Calculated properties

| crystal | space group | functional | volume [A^3/atom] |
|---|---|---|---|
| Y3Sc2AlN6 | P3m1 | PBEsol | 12.2 |